DFT results

Q: What does r2SCAN+rVV10 give for F-43m BeSe(110) grown on Cm InGa₃N₄(010) [wurtzite (11-20)]?
A: The ideal work of separation is 0.97 J m⁻², the shortest distance across the interface is 1.58 Å and the interface dipole Δ is 0.48 eV.